Simulation summary

Within RPBE//rev-vdW-DF2, the reaction H2* → 2 H* on Ni/Si-terminated NiSi(111) precovered with 1.9 (EtCp) per nm² (1.54 nm² cell) (remark: the clean surface's cell may differ in width; it binds differently on the clean surface) is found to have a ΔE_TS relative to the clean surface (gas-phase reference for both) of 0.01 eV. An ordered monolayer of the carboxylic acid C11H5F17O2 (R-COOH → RCOO* + ½ H2, R = 1H,1H,2H,2H-perfluorodecyl) on (110) face of bare niobium was studied in r2SCAN+rVV10 on rev-vdW-DF2 geometries (remark: this kind of calculation missed its lab check; at one density or more, a carboxylate has bent over, and binds through its carbon too), where its coverage Γ of lowest E per molecule (tested at 2.61, 3.26 and 3.72) equals 3.26 molecules/nm². An O atom (bonded to 1 In and 2 Zn; 3.02 Å from the defect) at interstitial H (charge +1; as a hydroxyl; nearest metals Ga at 2.3 Å, Ga at 2.6 Å, In at 2.7 Å, Zn at 3.2 Å and In at 3.2 Å) in In-Ga-Zn oxide (amorphous, 4:1:1 metal atomic ratio) was studied in DFT (r2SCAN) (remark: such values missed their lab check; a learned potential made the glass), where its NQCC C_Q for ¹⁷O equals 5.11 MHz and its asymmetry parameter of the nuclear quadrupole interaction equals 0.22. Within LAK on r2SCAN geometries, an O atom (bonded to 2 Ga and 1 Zn; 3.34 Å from the defect) at interstitial H (charge -1; as a hydroxyl; nearest metals Zn at 2.4 Å, Ga at 2.5 Å, Ga at 2.6 Å, Zn at 2.7 Å and Ga at 3.0 Å) in amorphous Ga-Zn-O with Ga:Zn = 1:1 (remark: such values missed their lab check; a learned potential made the glass; metals trap two of the electrons; includes a lasting rearrangement of the glass) is found to have a NQCC C_Q for ¹⁷O of 4.11 MHz. R3m InGaZnO₄ with 25% of the In atoms replaced by Pb (3.1×10²¹ cm⁻³) (Ga/Zn layer-ordered crystal, periodic neutral dopants, pristine r2SCAN cell, no SOC) was studied in DFT (r2SCAN) (remark: not checked against measurements; its carriers are neither clearly free nor bound; the conduction band edge is ill-defined), where its doping-induced energy shift of the bottom level of the split CB edge manifold equals -0.936 eV, its fraction of conduction-band-edge spectral weight in the lowest of the split levels equals 69 %, its doping-induced energy shift of the second level from the bottom of the split CB edge manifold equals 1.229 eV and its spectral weight of the first excited sublevel of the split conduction band minimum (CBM) equals 29 %. Lutetium substituting for hafnium paired with sulfur substituting for oxygen (Lu_Hf–S_O) in baddeleyite-type hafnium(IV) oxide (charge 0, spin 1/2, on the O site with 3 Hf at a mean 2.08 Å, about C1 symmetry, nucleus: Hf with 6 O at 2.05 to 2.23 Å and 1 S at 2.44 Å, 2.44 Å from the atom with the most spin) was studied in hybrid DFT (HSE06) (remark: this charge is never the stable one; the isotropic part lacks core polarization), where its isotropic hyperfine coupling constant of ¹⁷⁷Hf equals 6.95 MHz and its ¹⁷⁷Hf anisotropic hyperfine parameter b (A∥ = a + 2b) equals 2.83 MHz. Within hybrid DFT (HSE06), H interstitial near the a-Al₂O₃/β-Ga₂O₃(2̄01) interface (0.2 Å into the β-Ga2O3 from interface 1, bonded to 1 O at charge +1, bonded to 3 Al at charge -1) (remark: one site in one model; one charge is only metastable; includes a wider rearrangement of the stack; not converged with the cell's size; this method missed its lab check) is found to have an E_t − E_v (+1/-1), a-Al₂O₃ of 3.62 eV and a thermodynamic transition level (+1/-1), energy below the conduction band minimum of amorphous Al₂O₃ of 1.82 eV. Within optB88-vdW//rev-vdW-DF2, the reaction CHNH* → CH* + NH* on Si-terminated HfSi(210) (axes b < c < a) (remark: not checked against measurements) is found to have a reaction energy at infinite separation of the adsorbed species of -1.05 eV. Within r2SCAN-D4/SMD//B3LYP-D4, the aqueous cleavage of the Si-Br bond of Si(SiH3)3-Br (a cluster model of silicon after a halogen's etch) by HO2⁻ (keeping its O-O bond) (3 additional explicit water molecules, 1 M etchant, associative pathway, not the lowest path found) (remark: this method missed its lab check; rough, as a constrained structure stands in for a saddle) is found to have a ΔG‡ at 25 °C (maximum rise in G from the reactants or any prior minimum) of 24.8 kJ/mol. An In atom (bonded to 5 O at 2.06 to 2.20 Å) in amorphous In-Zn-O with In:Zn = 5:1 (no defects, quench #7) was studied in r2SCAN with semicore states (remark: such values missed their lab check, which had only other elements; a learned potential made the glass; the sign means little, as η is near 1), where its ¹¹⁵In C_Q equals -84 MHz. Within r2SCAN+rVV10, 12.5 cat% Y-doped polar orthorhombic HfO₂ (Pca21) with charge-compensating vacancies on 3.12% of the oxygen sites and dopants sequentially filling neighboring cation layers perpendicular to the c axis (σ = 0, Hf₂₈Y₄O₆₂ cell, lowest unconstrained +P → −P path found for 32 f.u.) (remark: not checked against measurements; a more distorted form of the stress-free polar phase is lower) is found to have a ferroelectric switching barrier of 20.1 meV per formula unit. Aluminum substituting for hafnium paired with silicon substituting for hafnium (Al_Hf–Si_Hf) in ordered Hf₀.₅Zr₀.₅O₂ (Pc) (polar orthorhombic phase, Hf and Zr in alternate (001) planes, charge 0, spin 1/2, about C1 symmetry, nucleus: O with 1 Hf at 2.05 Å, 1 Al at 2.08 Å, 1 Zr at 2.17 Å and 1 O at 2.19 Å, 2.19 Å from the atom with the most spin) was studied in r2SCAN on HSE06 geometries (remark: a lower, rearranged state exists; in a test radical the isotropic part was over 25% off the all-electron value), where its ¹⁷O Fermi contact term equals -86.6 MHz and its ¹⁷O dipolar hyperfine coupling T (A∥ = a_iso + 2T) equals -47.5 MHz. the reaction Ir(C2H4)2(Cp)* → Ir(C2H4)2* + (Cp)* on Ir(111) precovered with 7.4 O per nm² (1.61 nm² cell) was studied in r2SCAN+rVV10//rev-vdW-DF2 (remark: the same calculation in rev-vdW-DF2 missed its lab check on clean surfaces' barriers; the barrier may be far too high, as the path may not begin at the reactant's lowest pose; any barrier to entering the layer is left out; DFT didn't follow the whole path), where its apparent activation barrier, referenced to the gas-phase reactant equals -0.03 eV. Within ωB97M-V/SMD//B3LYP-D4, the aqueous cleavage of the Ge-Si bond of GeH2(SiH3)-SiH3 (a cluster model of SiGe) by F⁻ (no further explicit waters, etchant at 1 mol/L, direct path with no adduct) (remark: this method missed its lab check; no saddle was found, so a constrained structure stands in for it; with so few waters the separated reactants lie too high, so the etchant seems too reactive) is found to have a Gibbs energy of activation Δ‡G at 25 °C referenced to the separated reactants (Ge–F bond making, Ge–Si bond breaking) of 94.7 kJ/mol. Within binary-encounter-Bethe (BEB) theory on G0W0 levels//ωB97X-D3(BJ), gaseous HfMe(NMe2)2 (name: bis(dimethylamido)(methyl)hafnium) (remark: not checked against measurements) is found to have a maximum of the total ionization cross section σ_ion(E) for electron collisions of 26.9 Å² and an electron energy at the ionization cross section maximum of 69 eV. Within RPBE-D3//r2SCAN+rVV10, OH adsorbed on fluorinated rutile GeO2(110), with 5.6 terminal F and 5.6 bridging F per nm² (coverage 0.93 per nm², intact) (remark: not checked against measurements; depends on the slab's thickness) is found to have a binding energy to the surface (negative if bound) of -0.23 eV. A Zn atom (bonded to 4 O; 3.39 Å from the defect) at an O vacancy with one H 3.6 Å away (charge -1; as H on metal; the missing O was bonded to 1 In and 3 Zn; the metals nearest to the vacant site are In at 2.0 Å, Zn at 2.1 Å, In at 2.4 Å, In at 2.6 Å and Zn at 3.1 Å) in amorphous In-Zn-O with In:Zn = 1:1 was studied in DFT (r2SCAN) (remark: not checked against measurements; a learned potential made the glass; it may ionize in a larger cell; metals trap two of the electrons, and in HSE06 such forms are almost never as stable as charge +1; without the cell's charged background, about 0.2 eV higher per unit of positive charge; with the core hole its sign may differ), where its initial-state chemical shift of the Zn 1s binding energy from its mean in the defect-free film equals 0.18 eV and its initial-state zinc 1s core-electron binding energy minus that of the same atom without the defect equals 0.02 eV. the aqueous Si-N bond scission in Si(SiH₃)₂(NH₂)-NHSiH₃, a silicon-rich nitride cluster, by the HF₂⁻ anion (3 additional explicit H₂O, etchant at 1 mol L⁻¹, associative reaction path) was studied in ωB97M-V/C-PCM//B3LYP-D4 (remark: this method missed its lab check), where its ΔG_RC relative to isolated reactants (T = 25 °C) equals 43.8 kJ/mol, its ΔG of the first intermediate (adduct) vs. separated reactants at 25 °C equals -10.7 kJ/mol, its Gibbs free energy change ΔG on going from the separated reactants to the second TS (Si–F bond formation) at 25 °C equals 35.2 kJ/mol, its relative Gibbs energy of the adduct INT2 (25 °C, separated reactants as zero) equals 3.4 kJ/mol, its relative free energy ΔG of the adduct INT3 at 25 °C with the separated reactants as reference equals 16.3 kJ/mol and its ΔG‡ of TS4 (H transfer) measured from the separated reactants at 25 °C equals 31.1 kJ/mol. Within PBEsol ΔSCF on r2SCAN+rVV10 geometries, an Al atom (bonded to O and 2 C, and to O of the surface) of intact adsorbed AlMe2(OiPr) on α-cristobalite SiO2(101) with 4.9 F per nm² (coverage 0.61 per nm²) (remark: its lab check passed, but had no case like this; its calibration, in a metal, may not carry over) is found to have an Al 2p3/2 core-level binding energy (CLBE, from the surface's pre-adsorption vacuum level, aligned to one measured peak) of 79.85 eV. Within DFT (r2SCAN), an O atom (bonded to 3 In; to 3 In and 1 Zn without the defect; 3.84 Å from the defect) at interstitial H (charge -1; as a hydroxyl; nearest metals In at 2.4 Å, In at 2.7 Å, In at 2.7 Å, In at 2.8 Å and Zn at 2.8 Å) in amorphous In-Zn-O with In:Zn = 2:1 (remark: such values missed their lab check; a learned potential made the glass; the structure isn't a minimum in HSE06; it may ionize in a larger cell; metals trap two of the electrons, and in HSE06 such forms are almost never as stable as charge +1) is found to have a NQCC C_Q for ¹⁷O of -4.46 MHz and an asymmetry parameter of the nuclear quadrupole interaction of 0.69. the reaction Cu(cod)* → Cu(cyclo[CH2CH2CHCHCH2CHCHCH])* + H* on Al/Cu-terminated η2-CuAl(001) (axes b < c < a) (cod: 1,5-cyclooctadiene) was studied in optB88-vdW//rev-vdW-DF2 (remark: this method puts whole depositions too far uphill), where its reaction energy at infinite separation of the adsorbed species equals 0.30 eV. an Fe atom dissolved interstitially in amorphous Al₂O₃ (ensemble mean over amorphous models, lowest-energy site in each) was studied in DFT (r2SCAN) (remark: not checked against measurements; a learned potential made the glass), where its (+3/+2) level relative to the valence band maximum equals 0.72 eV, its (+2/+1) level relative to the valence band maximum equals 3.02 eV, its (+1/0) level relative to the valence band maximum equals 3.68 eV and its (0/-1) level relative to the valence band maximum equals 3.74 eV. Within RPBE on rescaled r2SCAN geometries, an isolated 1.11 nm thick (001) slab of Al₃Hf (I4/mmm) (D0_22, 5-layer slab with Al termination on both sides, T = 300 K, transport along [110]) (remark: not checked against measurements) is found to have a G_ball/W of 6.70 G₀/nm, a ballistic conductance per unit cross-sectional area of 0.463 ×10¹⁵ S/m², a ballistic conductance per unit area relative to bulk of 1.02 and a conductivity normalised by its bulk value at the same constant τ of 0.700. A Si atom (bonded to 1 H at 1.46 Å and 3 C at 1.87 to 1.92 Å; bonded to the added H; 0.8 Å into the 4H-SiC from the interface at the Si face (0001) of 4H-SiC) at an O vacancy with added 2 H (charge 0; 1.0 Å into the amorphous SiO2 from the interface at the Si face (0001) of 4H-SiC) in a stack of SiO₂ on the {0001} faces of 4H-SiC was studied in HSE06 ΔSCF (remark: atoms' shifts narrowly missed their lab check; one small model of the interface; the frozen core made Si's shifts 12% too large in test molecules), where its Si 2p binding energy shift with respect to the average in the interior of defect-free 4H-SiC equals -0.18 eV.